Computed values

formula & space group & case & functional & remark & result \\
\hline
V_O in a-In-Ga-Sn-O (In:Ga:Sn = 1:1:1) & - & mean over sites, Fermi level at the conduction band minimum, against ½O$_{2}$ & hybrid DFT (HSE06) & a learned potential made the glass; not checked against measurements & formation energy (charge +2) 2.32 eV \\
reactant complex of the gas-phase insertion SiH(N(CH3)2)3 + SiF2 → CH3N(CH3)Si(N(CH3)2)(SiHF2)N(CH3)CH3 & - & multiplicity: singlet & ωB97M-V//ωB97X-D3(BJ) & not checked against measurements & enthalpy at 298 K relative to the separated reactants -64.6 kJ/mol \\
wurtzite gallium nitride & - & P$_{\mathrm{N}}$–N$_{\mathrm{i}}$ pair, charge 0, spin 1/2, about Cs symmetry, nucleus: Ga with 4 N at 1.91 to 1.96 Å, 4.7 Å from the atom with the most spin, mean of 2 alike & PBEsol on HSE06 geometries & - & quadrupole coupling eQVzz/h of ⁶⁹Ga 7.98 MHz; net spin on the atom (in its Voronoi cell) 0.005 electrons \\
clean ZrN(100) surface & - & ordered monolayer of the thiol C10H5F17S (R-SH → RS* + ½ H2, R = 1H,1H,2H,2H-perfluorodecyl) & optB88-vdW on rev-vdW-DF2 geometries & this kind of calculation missed its lab check & packing density with the lowest energy per molecule (out of 2.73, 3.18 and 3.82) 2.73 molecules/nm² \\
zircon-type hafnium silicate & - & La$_{\mathrm{Hf}}$–H$_{\mathrm{i}}$ pair, charge +1, spin 1/2, about C1 symmetry, nucleus: O with 1 Si at 1.66 Å and 2 Hf at 2.19 to 2.30 Å, 2.24 Å from the atom with the most spin & hybrid DFT (HSE06) & the defect's images may have set the spin's place & principal ¹⁷O hyperfine value (smallest in size) 2.96 MHz; principal ¹⁷O hyperfine value (middle in size) 4.42 MHz; principal ¹⁷O hyperfine value (largest in size) -174 MHz; core-polarization part of the isotropic ¹⁷O hyperfine coupling 50.0 MHz \\
amorphous In-Zn oxide (In:Zn = 5:1) & - & H atom (neighbours Zn at 1.63 Å (which has 3 O), In at 1.91 Å (5 O); nearest O at 2.74 and 2.79 Å) at an O vacancy holding two H (charge +2; as one H on metal and a hydroxyl; the missing O was bonded to 2 In and 1 Zn; nearest metals Zn at 1.9 Å, In at 2.3 Å, In at 2.5 Å, Zn at 2.7 Å and In at 3.4 Å) & LAK on r²SCAN geometries & such values missed their lab check, which had only other elements; a learned potential made the glass & quadrupole coupling C_Q of ²H 0.069 MHz; field-gradient asymmetry η 0.32 \\
thermal AB-cycle ALD of TaSi$_{2}$ (A = TaI$_{5}$, B = SiH$_{3}$N(CH$_{3}$)$_{2}$) on Si-terminated TaSi$_{2}$(10$\bar{1}$2) & - & doses: 10 Pa for 2 s then 100 Pa for 10 s, with 5 s purges & a mean-field microkinetic model on rev-vdW-DF2 (worse than guessing on published processes) & this model missed its lab check; growth from the precursor alone may be false; some by-products' volatility is assumed; saturation is unsure, as dense layers rebuild the surface; by-products leave only because the model's crowding weakens their binding; self-limited growth, with solid C favoured & net Si growth per cycle (300 °C) 4.3 atoms/nm² \\
Al$_{6}$Re & Cmcm & off-center Cl on the Al site, Al 8e site & r²SCAN + defect scattering theory & not checked against measurements; only the initial slope, as a whole at.% may add far less & residual resistivity in the dilute limit (averaged over directions) 68.8 μΩ cm per at.%; residual resistivity in the dilute limit (along a) 103 μΩ cm per at.%; residual resistivity in the dilute limit (along b) 53.3 μΩ cm per at.%; residual resistivity in the dilute limit (along c) 50.3 μΩ cm per at.% \\
activated complex in the gas-phase protolytic reaction between SnCl$_{4}$ and PH$_{3}$ that yields Sn(PH$_{2}$)Cl$_{3}$ and HCl & - & singlet reaction channel & ωB97X-D3(BJ) & - & magnitude of the imaginary frequency 1056 cm-1; Cl-P distance (additional bond between the two reactants) 2.98 Å; Cl-P Mayer bond order (additional bond between the two reactants) 0.14; total Hirshfeld charge on the first reactant's atoms -0.31 e \\
Cl-covered Ge(001)-2×1 & - & reaction P(SiH3)3(g) + Cl* → P(SiH3)2* + SiH3Cl(g) (exchange with a surface group; the two bonds swap partners) at a surface Ge atom, 2.56 nm² simulation cell & rev-vdW-DF2//r²SCAN+rVV10 & not checked against measurements; includes a rearrangement after desorption & overall barrier (largest rise from any state to a later one, desorption included) 0.67 eV \\
reaction NiCp(NO)* → Ni(Cp)* + NO* on Ni-terminated δ-Ni2Si(100) (axes b < a < c) precovered with 13.4 Si per nm² & - & periodic surface cell of 1.05 square nanometres & rev-vdW-DF2 & - & Ni-N distance in the transition state (breaking bond) 2.41 Å; magnitude of the transition state's imaginary frequency (rigid slab) 136 cm-1; net Bader charge on the adsorbate in the transition state -2.28 e; zero-point correction to the forward barrier -0.04 eV \\
zero-bias junction of FE HfO$_{2}$(001) (Pca2_1) with Ti-terminated TiN(111) on both sides & - & 8 cation planes thick, rock-salt TiN strained to fit the film, abrupt single-domain model, polarization counted from cubic fluorite, with 1/2 O added for each outermost cation at its top interface, polarized toward the top interface, at the interface that the polarization points toward & r²SCAN+rVV10 & not checked against measurements; the film reconstructed here & distance from the film's outermost cations to the electrode's first plane 2.71 Å; buckling of the electrode's first plane 0.15 Å; Bader charge of the nearer half of the electrode 8.67 e/nm²; mean Bader charge of the film's outermost O -1.40 e; greatest height of the film's O beyond its outermost cations 1.53 Å \\
RuAl(110) with a terrace F coverage of 4.0 nm⁻² & - & etch step *RuF4 + *F → RuF5(g) (the Ru is an adatom, and takes F from the terrace), in-plane supercell area: 1.00 nm2 & r²SCAN+rVV10 & not checked against measurements; r2SCAN+rVV10's magnetism here may be an artefact; the open-shell product is less sure & reaction energy (to the separated products) 7.16 eV; desorption energy of the gaseous product (from its lowest adsorbed form found) 5.53 eV \\
ZrC & Fm-3m & Sb on C's site, rich limits set by the pure elements or spontaneous vacancies, ignoring other compounds & DFT (r2SCAN) & not checked against measurements & solution energy (Zr-rich, Sb from bulk Sb) 4.03 eV; solution energy (C-rich, Sb from bulk Sb) 5.17 eV \\
bare Mo(110) & - & C atom (bonded to H and 2 C, and to 2 Mo of the surface) of intact adsorbed 2,2,6,6-tetramethyl-3,5-heptanedione (enol), coverage 0.65 per nm² & r²SCAN+rVV10 & - & bond length C-H 1.08 Å; shortest bond length C-C 1.46 Å; longest bond length C-C 1.47 Å; shortest bond length C-Mo (to the surface) 2.44 Å; longest bond length C-Mo (to the surface) 2.48 Å; height above the adsorbate-free surface's top heavy atom 2.2 Å \\
interstitial H in amorphous InGaZnO4 of low density (5.53 g/cm³) & - & 168-atom sample no. 3, Fermi level at the conduction band minimum, against ½H2 & HISS & a learned potential made the glass; not checked against measurements & formation energy at the most stable site (charge +1) -0.80 eV \\